First-principles data

Ag2ZnGeS4 in #7 by DFT (PBEsol) (remark: doubtful) => average electronic part of the relative permittivity 7.718, isotropically averaged refractive index n(λ → ∞) 2.778
ScInAlN3 in #156, uniaxial strain ε = -0.75% along [1-100] by HSE12 => calculated E_gap 3.23 eV
copper zinc silicon sulfide (Cu2ZnSiS4) in #7, +2.4% (100) biaxial strain by DFT-LDA => calculated minimum direct band gap 1.341 eV; vs expt.: unstrained Cu2ZnSiS4 (wurtz-stannite, Pmn21): smallest direct gap 3.32 eV (300 K)
HfTaCS in P-6m2 by DFT (PBEsol) => volume 13.8 A^3/atom
PtN2O2 in #166, (0001) biaxial strain, ε∥ = +4.5%, ε⊥ = 0 by HSE06+D3 => calculated minimum direct band gap 3.443 eV, elastic strain energy 43.89 meV atom⁻¹, average in-plane stress (tensile positive) 10.94 GPa
Sr2TeH2 in I4/mmm by r2SCAN meta-GGA => crystal density 4.460 g/cm^3, mean NN distance 2.693 Å, lattice constant a 4.172 Å, lattice parameter c 13.04 Å, ⟨d⟩ from the Sr site to its 4 NNs 2.489 Å
Ca2Ir2Ag in #71 by SCAN+rVV10 => volume 20.8 A^3/atom
BeZnGe2N4 in I-4 by r²SCAN+D3(BJ)+SOC => reciprocal of the direction-averaged inverse hole effective mass 0.529 m₀